Simulation summary

Crystal; Space group; Theory; Mean hole mass in r2SCAN [mₑ]; Density-of-states mass of the electrons [mₑ]; Electron mass in the lightest direction [mₑ]; Electron mass in the heaviest direction [mₑ]; Electrons' distance to the next band at their edge [eV]; Density-of-states mass of the holes [mₑ]
Pb2ZrTiO6; I4mm; a calculation of effective masses (r2SCAN on HSE06's structure, without spin-orbit coupling); 0.58; 2.42; 0.70; 48.53; 0.93; 1.01